Calculated properties

BaRh₂Sb₂ [#139] by HISS (remark: without LO-TO splitting) → highest zone-center phonon 236 cm-1
AgNiP [I4/mmm] by PBEsol+DMFT → largest lasting moment of a d shell in the paramagnet 0.104 μB, largest instantaneous moment of a d shell 0.968 μB, mass enhancement of the quasiparticles 1.231
ScHfMo₄ [#216] by DFT (r2SCAN) → formation energy -0.08 eV/atom
La2Al2TeSe3 [Pm] by DFT (r2SCAN) → volume 26.0 Å³/atom
Sc2HfS4 [Cmmm] by DFT (r2SCAN) → formation energy -2.08 eV/atom
Ba₃Sc₂ZrO₉ [#164] by DFT (r2SCAN) → lattice constant a 5.922 Å, lattice constant c 7.265 Å, density 5.548 g/cm³, mean distance to the nearest neighbour 2.261 Å, shortest distance from Sc to its first shell of neighbours 2.093 Å, longest distance from Sc to its first shell of neighbours 2.102 Å
SiSn [#186] by DFT (r2SCAN) → lowest optical phonon at the zone centre (negative if imaginary) 37.54 cm⁻¹
Ta₄Si₃Ge [#12] by OFR2 (remark: doubtful: it includes the strain energy of another functional's geometry) → formation energy -0.18 eV/atom
kesterite Ag₂ZnSiS₄, +1.6% uniaxial strain along [110], other dimensions held by hybrid DFT (HSE06) → mean distance to the nearest neighbour 2.280 Å, shortest distance from Ag to its first shell of neighbours 2.567 Å, longest distance from Ag to its first shell of neighbours 2.641 Å
ZnSc₃Ru₂ [#123] by AM05 → formation energy -0.48 eV/atom
Al₂BAs₃ [#119], -1.5% biaxial strain in the (001) plane by SCAN+rVV10 → energy relative to the unstrained cell 4.556 meV/atom, mean in-plane stress, positive in tension -2.492 GPa
GaSb, +0.75% shear strain between [110] and [001] by DFT (r2SCAN) → mean distance to the nearest neighbour 2.652 Å, shortest distance from Sb to its first shell of neighbours 2.652 Å, longest distance from Sb to its first shell of neighbours 2.660 Å
Zr₂CoAl₈ [#123] by hybrid DFT (HSE06) (remark: doubtful: it includes the strain energy of another functional's geometry) → formation energy -0.50 eV/atom
Sn₂Si₃Se₆ [#5] by hybrid DFT (HSE06) → theoretical band gap 0.00 eV
Li₂ZnSiSe₄ [#82] by hybrid DFT (HSE06) → formation energy -0.98 eV/atom
V₃Mo₂ [#166] by SevenNet-0 (machine-learned potential) → lowest optical phonon at the zone centre (negative if imaginary) 126.5 cm⁻¹